First-principles data

CoGa2Al6 (P-62m), (10-10) surface, 11.8 Å film / r2SCAN+rVV10 / computed VBM–CBM gap 0.00 eV
Co2WGe2 (Fmmm) / r2SCAN / K$_{0}$ 213 GPa
RuRh$_{2}$Al$_{3}$ (No. 123) / PBEsol / density of states N(E) averaged over approximately E$_{F}$ ± 0.4 eV 0.312 states/eV per atom
Ti$_{5}$Pt$_{4}$Pd (No. 123) / OFR2 / density of states N(E) averaged over approximately E$_{F}$ ± 0.2 eV 1.067 states/eV per atom
Pd$_{5}$Sn$_{7}$ (No. 107), In$_\text{Sn}$ defect (site 2 of 3), 1 in 21 / PBEsol / density of states N(E) averaged over approximately E$_{F}$ ± 0.4 eV 0.363 states/eV per atom
Ir2CoZn (P4mm), (110) surface, 7.6 Å film / PBEsol / vacuum work function 5.16 eV
B4C (Cm) / HSE06 / computed largest gap near E$_{F}$ 3.817 eV / computed HOMO-LUMO energy gap ΔE$_{HL}$ 3.817 eV [expt.: B4C (R-3m): band gap = 2.09 eV (optical measurements)]
Ni2Se3S, neutral S vacancy in a sheet, 36-atom cell / rMS-RPBEl (remark: doubtful) / vacuum work function 5.09 eV